DFT results

Ta2Cu3Tl3S8 (space group P1), S-site As (site 1 of 4), 1/16 substitution
functional: r2SCAN meta-GGA
total magnetic moment per cell: 1 Bohr magnetons
maximum local spin moment: 0.248 Bohr magnetons

Ag2SbBS4 (space group Pmn21), neutral antisite B on the S sublattice (site 1 of 3), 32-atom supercell
functional: GGA-PBEsol
total magnetic moment per cell: 0.924 Bohr magnetons
maximum local spin moment: 0.103 Bohr magnetons

Bi2LaLi2Na (space group C2/m), Na-site Ca, 1/4 substitution
functional: HSE06 hybrid DFT
remark: doubtful
total magnetic moment per cell: 0.251 Bohr magnetons
maximum local spin moment: 0.030 Bohr magnetons

kyanite (Al2SiO5) (space group P-1), Al-site Ru (site 1 of 4), 1/8 substitution
functional: vdW-DF2
total magnetic moment per cell: 1 Bohr magnetons
maximum local spin moment: 0.805 Bohr magnetons

WZnO4 (space group P2/c), W-site Ru, 1/4 substitution
functional: SOGGA
total magnetic moment per cell: 2 Bohr magnetons
maximum local spin moment: 1.124 Bohr magnetons

CuSbTe (space group Pnma), Cu-site Mn, 1/8 substitution
functional: PBEsol+SOC
remark: doubtful: the moment doesn't fit the electron count, so bands are partly filled on this k-mesh
total magnetic moment per cell: 4.399 Bohr magnetons
maximum local spin moment: 3.921 Bohr magnetons
maximum on-site orbital magnetic moment (absolute value): 0.027 Bohr magnetons

K2B2S7 (space group P-1), neutral K vacancy, 44-atom cell
functional: GGA-PBEsol
remark: doubtful: it relaxed to a cell whose proportions differ from the given one's by over 8%
total magnetic moment per cell: 0.821 Bohr magnetons
maximum local spin moment: 0.042 Bohr magnetons

delafossite GaCuO2 (space group R-3m), Ga-site Ru, with 25% ruthenium
functional: GGA-PBEsol
total magnetic moment per cell: 1 Bohr magnetons
maximum local spin moment: 0.759 Bohr magnetons